First-principles data

hybrid DFT (HSE06) run on Fr5Cl2I3 [C2/m] finished: average nearest-neighbor distance around Cl (CN = 6) = 3.690 Å